Computed values

formula	case	functional	remark	thermochemical reaction threshold ΔE(0 K) [eV]
the gas-phase dissociative ionization e⁻ + GaH3(NHMe2) → GaH3⁺ (as loosely held pieces) + HNMe2 + 2 e⁻	-	B2GP-PLYP-D3(BJ)//ωB97X-D3(BJ)	not checked against measurements	11.22
NCO⁻ formation from gaseous TeCl(NCO) by electron-induced ion-pair dissociation, leaving TeCl⁺	-	PBE0-D3(BJ)//ωB97X-D3(BJ)	not checked against measurements	7.91
gas-phase dissociative ionization e⁻ + AsCl2(OEt) → AsCl2⁺ + OEt + 2 e⁻	-	PBE0-D3(BJ)//ωB97X-D3(BJ)	not checked against measurements; a structure keeps a stray imaginary mode	11.66
dissociative electron ionisation of an isolated IrH(PF$_{3}$)$_{2}$ molecule giving neutral Ir(PF$_{3}$)$_{2}$, H⁺ and 2 outgoing electrons	-	B2GP-PLYP-D3(BJ)//ωB97X-D3(BJ)	not checked against measurements	16.71
gas-phase dissociative ionization e⁻ + SnH3(OSiMe3) → SnH2(OSiMe3)⁺ (rearranged) + H + 2 e⁻	-	B2GP-PLYP-D3(BJ)//ωB97X-D3(BJ)	not checked against measurements	9.41
the gas-phase dissociative electron attachment e⁻ + Si(iPr)F3 → Si(iPr)F2⁻ + F	-	B2GP-PLYP-D3(BJ)//ωB97X-D3(BJ)	not checked against measurements	5.37
capture of a free electron by vapor-phase CF$_{3}$CH$_{2}$CH$_{3}$ with dissociation to CF$_{3}$CH$_{2}$⁻ + CH$_{3}$	parent molecule: 1,1,1-trifluoropropane	B2GP-PLYP-D3(BJ)//ωB97X-D3(BJ)	not checked against measurements	2.50
dissociative electron ionisation of an isolated TiCl$_{2}$(NH$_{2}$) molecule giving neutral TiCl(NH$_{2}$), Cl⁺ and 2 outgoing electrons	-	r2SCAN-D4//ωB97X-D3(BJ)	not checked against measurements	18.00
gas-phase dissociative electron attachment e⁻ + EtCOMe → CH3C(O)CH2⁻ + CH3	parent molecule: 2-butanone	ωB97M-V//ωB97X-D3(BJ)	not checked against measurements	1.90
gas-phase DEA reaction POCl + e⁻ → PO + Cl⁻	-	CCSD(T)//ωB97X-D3(BJ)	not checked against measurements	0.17
gas-phase ion-pair formation e⁻ + SiH2(OtBu) → SiH(OtBu)⁺ + H⁻ + e⁻	-	CCSD(T)//ωB97X-D3(BJ)	not checked against measurements	9.68
gas-phase dissociative ionization e⁻ + MoCl4(OiPr) → MoCl4 + OiPr⁺ (rearranged) + 2 e⁻	-	ωB97M-V//ωB97X-D3(BJ)	not checked against measurements	7.89